Simulation summary

| crystal | case | theory | remark | result |
|---|---|---|---|---|
| the reaction NH2* + O* → NH* + OH* on Ru(10-15) | - | harmonic transition-state theory on r2SCAN+rVV10//rev-vdW-DF2 | the same calculation in rev-vdW-DF2 missed its lab check on barriers | log10 of the forward rate constant in s⁻¹ (200 °C, per site at unit coverages) -3.2; log10 of the forward rate constant in s⁻¹ (300 °C, per site at unit coverages) -0.5; log10 of the forward rate constant in s⁻¹ (400 °C, per site at unit coverages) 1.5; log10 of the backward rate constant in s⁻¹ (300 °C, per site at unit coverages) 2.2 |
| Al–Cl scission in adsorbed Al(N(CH3)2)2Cl yielding surface-bound Al(N(CH3)2)2 and Cl fragments on Al/Co-terminated CoAl(110) | - | harmonic transition-state theory on r2SCAN+rVV10//rev-vdW-DF2 | the same calculation in rev-vdW-DF2 missed its lab check on barriers; the barrier may be far too high, as the path may not begin at the reactant's lowest pose; the slab's lower magnetic state isn't used | log10 of the forward rate constant in s⁻¹ (200 °C) 11.7; log10 of the forward rate constant in s⁻¹ (300 °C) 12.1; log10 of the forward rate constant in s⁻¹ (400 °C) 12.4; log10 of the backward rate constant in s⁻¹ (300 °C, per site at unit coverages) 10.5; log10 of the reaction probability per collision from the gas (300 °C) 0.0 |
| cyclo[CH2CH2CHCHCH](ad) → HCp(ad) + H(ad) step on the mixed Co/Si termination of CoSi(100) | - | harmonic transition-state theory on RPBE//rev-vdW-DF2 | - | log10 of the forward rate constant in s⁻¹ (200 °C) 1.9; log10 of the forward rate constant in s⁻¹ (300 °C) 3.8; log10 of the forward rate constant in s⁻¹ (400 °C) 5.1; log10 of the backward rate constant in s⁻¹ (300 °C, per site at unit coverages) 8.1 |
| Ir(CH2CHCH2)2* dissociation to Ir(CH2CHCH2)(CH2CHCH)* + H* at the (211) surface of iridium | - | harmonic transition-state theory on r2SCAN+rVV10//rev-vdW-DF2 | the same calculation in rev-vdW-DF2 missed its lab check on barriers | log10 of the forward rate constant in s⁻¹ (200 °C) 10.3; log10 of the forward rate constant in s⁻¹ (300 °C) 10.8; log10 of the forward rate constant in s⁻¹ (400 °C) 11.1; log10 of the backward rate constant in s⁻¹ (300 °C, per site at unit coverages) 5.5 |
| (CH3)3CN(ads) → CH3C(CH2)(CH3)N(ads) + H(ads) on hexagonal MoSi2(10-11) (Si termination) | - | harmonic transition-state theory on rev-vdW-DF2 | this method missed its lab check on barriers; the surface itself rearranges | log10 of the forward rate constant in s⁻¹ (200 °C) -4.4; log10 of the forward rate constant in s⁻¹ (300 °C) -1.4; log10 of the forward rate constant in s⁻¹ (400 °C) 0.6; log10 of the backward rate constant in s⁻¹ (300 °C, per site at unit coverages) 0.2 |
| reaction MoO2(CH3C(O)CC(CH3)O)(acac)* → MoO2(acac)* + CH3C(O)CC(CH3)O* on Mo(110) | acac: acetylacetonate | harmonic transition-state theory on rev-vdW-DF2 | this method missed its lab check on barriers; close to its periodic image, so may depend on the cell's size; the barrier may be too low, as DFT didn't follow the whole path; the barrier may be far too high, as the path may not begin at the reactant's lowest pose | log10 of the forward rate constant in s⁻¹ (200 °C) 6.0; log10 of the forward rate constant in s⁻¹ (300 °C) 7.3; log10 of the forward rate constant in s⁻¹ (400 °C) 8.2 |
| CH3CC* → CH2CC* + H* on Al/Sc-terminated Al3Sc(111) | - | harmonic transition-state theory on RPBE//rev-vdW-DF2 | - | log10 of the forward rate constant in s⁻¹ (200 °C) 5.2; log10 of the forward rate constant in s⁻¹ (300 °C) 6.6; log10 of the forward rate constant in s⁻¹ (400 °C) 7.7; log10 of the backward rate constant in s⁻¹ (300 °C, per site at unit coverages) 8.0 |
| reaction Ni(CH2CHCH2)(Cp)* → Ni(cyclo[CCHCHCHCH])(CH2CHCH2)* + H* on Al/Ni-terminated NiAl(110) precovered with 0.6 Ni(Cp) per nm² | 1.64 nm² of surface per periodic cell | harmonic transition-state theory on rev-vdW-DF2 | this method missed its lab check on clean surfaces' barriers; DFT didn't follow the whole path | log10 of the forward rate constant in s⁻¹ (200 °C) 4.8; log10 of the forward rate constant in s⁻¹ (300 °C) 6.1; log10 of the forward rate constant in s⁻¹ (400 °C) 7.1; log10 of the backward rate constant in s⁻¹ (300 °C, per site at unit coverages) -1.1; log10 of the reaction probability per collision from the gas (300 °C, if the layer doesn't block it) -5.0 |
| reaction W((CH3)3CN)2(CH3NCH2)(N(CH3)2)* → W((CH3)3CN)2(N(CH3)2)* + CH3NCH2* on Si-terminated tetragonal WSi2(112) | - | harmonic transition-state theory on RPBE//rev-vdW-DF2 | the barrier may be too low, as DFT didn't follow the whole path | log10 of the forward rate constant in s⁻¹ (200 °C) 9.6; log10 of the forward rate constant in s⁻¹ (300 °C) 10.3; log10 of the forward rate constant in s⁻¹ (400 °C) 10.7 |
| reaction AlCpCl2* → AlCpCl* + Cl* on Al-terminated Al3Ti(110) | - | harmonic transition-state theory on RPBE//rev-vdW-DF2 | - | log10 of the forward rate constant in s⁻¹ (200 °C) 11.6; log10 of the forward rate constant in s⁻¹ (300 °C) 11.8; log10 of the forward rate constant in s⁻¹ (400 °C) 12.0; log10 of the backward rate constant in s⁻¹ (300 °C, per site at unit coverages) 11.7; log10 of the reaction probability per collision from the gas (300 °C) 0.0 |
| dissociation of adsorbed MoOCl3 into MoOCl2* and Cl* on Si-terminated Mo3Si(110) | - | harmonic transition-state theory on optB88-vdW//rev-vdW-DF2 | the same calculation in rev-vdW-DF2 missed its lab check on barriers | log10 of the forward rate constant in s⁻¹ (200 °C) 11.8; log10 of the forward rate constant in s⁻¹ (300 °C) 12.1; log10 of the forward rate constant in s⁻¹ (400 °C) 12.2; log10 of the backward rate constant in s⁻¹ (300 °C, per site at unit coverages) 9.6; log10 of the reaction probability per collision from the gas (300 °C) 0.0 |
| surface reaction AlCl3F* → AlCl2F* + Cl* on the Al-terminated γ-TiAl(110) surface | - | harmonic transition-state theory on r2SCAN+rVV10//rev-vdW-DF2 | the same calculation in rev-vdW-DF2 missed its lab check on barriers; the slab's lower magnetic state isn't used | log10 of the forward rate constant in s⁻¹ (200 °C) 12.2; log10 of the forward rate constant in s⁻¹ (300 °C) 12.3; log10 of the forward rate constant in s⁻¹ (400 °C) 12.3; log10 of the backward rate constant in s⁻¹ (300 °C, per site at unit coverages) 10.2 |